DFT results

cubic barium silver antimonide (Ba<sub>2</sub>AgSb) (Fm-3m), (110)-oriented surface, 8.9 Å slab; PBE+D3(BJ); electron affinity 2.2 eV